Computed values

crystal; space group; experiment; theory; result
CsPr2CuTe4; Cmcm; -; DFT (PBE); "volumetric mass density 5.67 g/cc; signed distance to the hull of all other phases (positive above) 11 meV/atom"
MgBr2; P-3m1; MgBr2 (trigonal, P-3m1): density = 3.72 g/cm³; DFT (PBE); "volumetric mass density 3.22 g/cc; signed distance to the hull of all other phases (positive above) -1509 meV/atom; E_coh per atom 2.93 eV per atom"
smithsonite (zinc carbonate); No. 167; density = 4.42 g/cm³; r2SCAN meta-GGA; "volumetric mass density 4.46 g/cc; signed distance to the hull of all other phases (positive above) -101 meV/atom; E_coh per atom 5.10 eV per atom"
Li₂CuBr₄; No. 12; -; r2SCAN meta-GGA; "volumetric mass density 4.07 g/cc; signed distance to the hull of all other phases (positive above) 19 meV/atom; E_coh per atom 2.93 eV per atom"
LiSi₂BO₆; No. 1; -; DFT (PBEsol); volumetric mass density 2.65 g/cc
NaBa7Nd4Zn24; Cm; -; r2SCAN meta-GGA; "volumetric mass density 5.84 g/cc; total DOS at the Fermi energy 0.687 per eV per atom"
Be₁₈Al₂SiC₁₁; No. 164; -; r2SCAN meta-GGA; "volumetric mass density 2.59 g/cc; signed distance to the hull of all other phases (positive above) 16 meV/atom; E_coh per atom 5.39 eV per atom"
Ba₂UZrO₆; No. 225; -; r2SCAN meta-GGA; "volumetric mass density 7.16 g/cc; signed distance to the hull of all other phases (positive above) 26 meV/atom; E_coh per atom 6.71 eV per atom"